According to RPBE//rev-vdW-DF2, dissociation of adsorbed TaCl5 into TaCl4* and Cl* on Al-terminated Al3Ta(110) bearing 5.0 C2H5 per nm² (1.4 nm² cell) (remark: the layer rearranges into a higher form than its reference, and a lower one may exist; no saddle was found on the path; it binds differently on the clean surface) has an energy of the proposed path's top less that on the clean surface, both relative to the gas of 2.03 eV.
At the DFT-HSE06 level, Mo on Ti's site in anatase TiO2 (I41/amd) shows a zero phonon line (hole capture at charge +1) of 2.81 eV, a relaxation energy (hole capture at charge +1) of 0.97 eV, a mean phonon energy (hole capture at charge +1) of 86 meV, a lower bound on the Huang Rhys factor (hole capture at charge +1) of 11.3, a classical barrier to nonradiative capture (hole capture at charge +1) of 0.87 eV and an emission peak if radiative (hole capture at charge +1) of 1.84 eV.
According to r2SCAN with half a core hole, an O atom (neighbours Zn at 2.00 Å (which has 4 O), Zn at 2.08 Å (6 O), In at 2.11 Å (5 O), In at 2.16 Å (5 O); 2.46 Å from the defect) at an O vacancy (charge +2; the missing O was bonded to 2 In and 1 Zn; nearest metals In at 2.3 Å, Zn at 2.6 Å, Zn at 2.8 Å, In at 2.9 Å and Zn at 3.2 Å) in amorphous phase of In-Ga-Zn-O with 2:1:2 cation stoichiometry (1 eV broadening, energy scale calibrated to ZnO's measured peak) (remark: such values missed their lab check; a learned potential made the glass) has an onset of the O K-edge absorption (where the cross-section reaches 0.25 Mb) of 531.17 eV, a centroid of the O K-edge absorption (over 528 to 548 eV) of 538.57 eV, a peak energy of the O K-edge absorption (1st of 2 peaks) of 535.8 eV and a peak energy of the O K-edge absorption (2nd of 2 peaks) of 539.4 eV.
At the DD-PBE0 on HSE06 geometries level, the Si–Ti complex (Si_Zr–Ti_Zr) in baddeleyite (ZrO2) (charge +1, spin 1/2, about C1 symmetry, nucleus: Zr with 7 O at 2.02 to 2.46 Å, 2.12 Å from the atom with the most spin) (remark: a lower, rearranged state exists; the isotropic part is numerically unsure by about 3 MHz; the isotropic part lacks core polarization) shows an isotropic ⁹¹Zr hyperfine coupling a of 11.6 MHz.